rev-vdW-DF2 run on Si(001)-(2×1) surface terminated with hydrogen except at the reaction site, band of the symmetric Si-H stretch of SiH2 bonded to Cl and Sn (one mode per cell) at the reacting site after the step SiH2Cl2(g) → SiH2Cl* + Cl* (at the two atoms of one dimer (bare Si and bare Sn)), supercell cross-section 2.4 nm² (remark: the product may have lower forms) finished: average length of the stretching bonds = 1.494 Å
rev-vdW-DF2 run on α-cristobalite SiO2(101) with 4.9 single silanols per nm², band of the symmetric Si-O stretch of O bonded to C and Si (mixed with the motion of the slab's own bonds; the lower in wavenumber of 2 such; one mode per cell) at the reacting site after the step O-H* + SiPh(OMe)3 → O-SiPh(OMe)2* + MeOH, 1.6 nm² cell (remark: the product may have lower forms) finished: average length of the stretching bonds = 1.654 Å
PBEsol run on hydroxylated α-Al2O3(0001) (15.3 bridging OH/nm²), band of the O-H stretch of weakly hydrogen-bonded OH bonded to two Al (mixed with the O-H stretch of OH bonded to two Al; one mode per cell) at the reacting site after the step O-H* + SiH2Cl2 → O-SiH2Cl* + HCl, supercell cross-section 1.4 nm² (remark: the product may have lower forms) finished: average length of the stretching bonds = 0.973 Å
PBEsol run on β-Si3N4(0001) with 6.0 NH2 and 6.0 NH per nm², band of the symmetric C-H stretch of CH3 bonded to N (4 modes per cell) at the reacting site after the step N-H* + Hf(NMe2)4 → N-Hf(NMe2)3* + HNMe2, 1.5 nm² cell (remark: the product may have lower forms) finished: average length of the stretching bonds = 1.114 Å
rev-vdW-DF2 run on Ge(100)-(2×1), with one OH and one H on each dimer, and every OH on the same side of the row, band of the symmetric C-H stretch of CH3 bonded to N (6 modes per cell) at the reacting site after the step O-H* + Hf(NMe2)4 → O-Hf(NMe2)3* + HNMe2, 1.3 nm² cell (remark: the product may have lower forms) finished: average length of the stretching bonds = 1.110 Å
rev-vdW-DF2 run on hydroxylated (001) surface of monoclinic HfO2 with 7.6 bridging OH groups per nm², band of the antisymmetric Hf-O stretch of O bonded to three Hf (mixed with the bend of OH bonded to three Hf; skeletal bend at Hf bonded to six O; the highest in wavenumber of 3 such; one mode per cell) at the reacting site after the step O-H* + HfCl4 → O-HfCl3* + HCl, supercell cross-section 1.1 nm² (remark: the product may have lower forms) finished: average length of the stretching bonds = 2.108 Å